{"formula": "Ba2TiSnO6", "sg": "Fm-3m", "case": "Ti on Sn's site", "xc": "r²SCAN with HSE06 band edges", "remark": "further charges may be stable", "zero phonon line (hole capture at charge -1) [eV]": 3.71, "relaxation energy (hole capture at charge -1) [eV]": 0.53, "mean phonon energy (hole capture at charge -1) [meV]": 76, "lower bound on the Huang Rhys factor (hole capture at charge -1)": 7.0, "classical barrier to nonradiative capture (hole capture at charge -1) [eV]": 4.75, "emission peak if radiative (hole capture at charge -1) [eV]": 3.18}
{"formula": "Be2Ge2As3P", "sg": "C2", "case": "Ge monovacancy (V(Ge)), growth conditions giving the lowest defect formation energy", "xc": "r²SCAN with HSE06 band edges", "remark": "further charges may be stable", "formation energy with Fermi level at valence band top (charge +2) [eV]": 1.94, "formation energy with Fermi level at valence band top (charge +1) [eV]": 1.80, "formation energy with Fermi level at valence band top (charge 0) [eV]": 1.97, "formation energy with Fermi level at valence band top (charge -1) [eV]": 3.82, "formation energy with Fermi level at valence band top (charge -2) [eV]": 4.81, "formation energy with Fermi level at valence band top (charge -3) [eV]": 6.16}
{"formula": "zeta-FeZn13", "case": "(100)-oriented surface, Zn termination above 2 Zn", "xc": "r2SCAN", "surface energy [J/m2]": 1.07}
{"formula": "In6WO12 (indium tungsten oxide)", "sg": "R-3", "case": "(0001)-oriented surface, 3 O termination above 3 O and 3 In, from the bulk band edges", "xc": "HSE06", "electron affinity [eV]": 4.36}
{"formula": "fergusonite lutetium niobate", "case": "Lu interstitial (Lu(i)), growth conditions giving the lowest defect formation energy", "xc": "r²SCAN with HSE06 band edges", "formation energy with Fermi level in mid gap [eV]": 2.12}
{"formula": "AgCuCdGeS4", "sg": "Pmn21", "case": "random-alloy phase", "xc": "HSE06", "calculated band gap [eV]": 1.61}
{"formula": "Ag5(PO4)Se", "sg": "P4/nmm", "case": "antisite Se on the O sublattice (Se(O)), growth conditions giving the lowest defect formation energy", "xc": "r²SCAN with HSE06 band edges", "formation energy with Fermi level in mid gap [eV]": 1.69}
{"formula": "BaZn2V2O8", "sg": "P-3", "case": "(10-10) surface, ending in half a plane of Ba over O, from the bulk band edges", "xc": "r2SCAN", "ionization potential [eV]": 6.73}
{"formula": "tetragonal yttrium pyrogermanate", "case": "neutral Ge monovacancy (V(Ge)), Ge-rich", "xc": "r2SCAN", "formation energy [eV]": 9.35}
{"formula": "6H-SrIrO3", "sg": "C2/c", "case": "neutral Sr monovacancy (V(Sr)), at (0.02, 0.33, 0.6), Wyckoff 8f, μ_Sr at the Sr-rich limit", "xc": "r2SCAN", "unrelaxed formation energy [eV]": 7.18, "change of net moment [μB]": 2.2}
{"formula": "marcasite-type osmium ditelluride", "case": "substitutional O impurity at the Te site (O(Te))", "xc": "r²SCAN with HSE06 band edges", "remark": "further charges may be stable", "emission width at 300 K (hole capture at charge -1) [eV]": 0.37}
{"formula": "C4H8CuN4O8", "sg": "C2/c", "case": "(100) surface, ending in H2O3 over N and O and, on the other side, ending in H over CN", "xc": "r²SCAN+rVV10", "mean surface energy [J/m²]": 0.27, "empty surface states below conduction bottom [eV]": 0.27, "mean tensile surface stress averaged over directions [N/m]": 0.3}
{"formula": "Cu2CdSnSeS3", "sg": "Cm", "case": "(20-1)-oriented surface, CdSnS2 termination above Cu2SeS, from the bulk band edges", "xc": "r2SCAN", "ionization potential [eV]": 5.15}
{"formula": "hexagonal Li2O2", "sg": "P63/mmc", "case": "N on O's site", "xc": "r²SCAN with HSE06 band edges", "zero phonon line (hole capture at charge -1) [eV]": 3.13, "relaxation energy (hole capture at charge -1) [eV]": 1.52, "mean phonon energy (hole capture at charge -1) [meV]": 77, "lower bound on the Huang Rhys factor (hole capture at charge -1)": 19.7, "classical barrier to nonradiative capture (hole capture at charge -1) [eV]": 0.42, "emission peak if radiative (hole capture at charge -1) [eV]": 1.61}
{"formula": "HfZrO4", "sg": "Pc", "case": "vacancy of Hf next to interstitial H, an ordered alloy", "xc": "HSE06", "remark": "v_Hf–H_i(-5) may not be converged; shallow levels aren't counted", "lowest stable charge [e]": -5}
{"formula": "yttrium carbodiimide (Y2(CN2)3)", "sg": "C2/m", "case": "(100)-oriented surface, N termination above C, from the bulk band edges", "xc": "r2SCAN", "ionization potential [eV]": 5.81}